First-principles data

wurtzite ZnO alloyed with Mg at 16.7% of the cation sites, (0001) film, equibiaxial strain 0%, one SQS realization, cell contents Zn40Mg8O48 by r²SCAN+rVV10 (remark: not checked against measurements) -> thickness-mode electromechanical coupling coefficient kt² 10.3 %